Computed values

formula; space group; case; method; result
orthorhombic GeH3Cl; No. 36; -; HSE06+D3; longest distance from H to its first shell of neighbours 1.515 Å
KCuH2; C2/m; +3% uniaxial strain along [001]; GGA-PBEsol; "longest distance from H to its first shell of neighbours 1.699 Å; mean transverse strain -0.285 %"
monoclinic RbCsH4N2; No. 6; -1.5% biaxial strain parallel to (001); r²SCAN; "longest distance from H to its first shell of neighbours 1.025 Å; strain normal to the (001) plane 0.955 %"
CsHO; Cmc21; +3% biaxial strain in the (001) plane; r²SCAN; "longest distance from H to its first shell of neighbours 0.970 Å; strain normal to the (001) plane -2.843 %"
orthorhombic Tl2H2I3Br; No. 42; -1% biaxial strain parallel to (001); HSE; longest distance from H to its first shell of neighbours 1.898 Å
HBr phase III; No. 36; under 0.5 GPa pressure; HSE06+D3; "longest distance from H to its first shell of neighbours 1.441 Å; change in volume -9.642 %"
monoclinic CH4; No. 15; under 6 GPa pressure; HSE06+D3; "longest distance from H to its first shell of neighbours 1.083 Å; change in volume -33.92 %"
Na3HF2; Immm; +0.8% uniaxial strain along [001]; r²SCAN; "longest distance from H to its first shell of neighbours 2.362 Å; mean transverse strain -0.171 %"